{"compound": "Mo2NbW5", "space_group": "Cmmm", "system": "on the lattice of Ta2NbW5", "method": "DFT-r2SCAN", "bulk elastic modulus [GPa]": 255}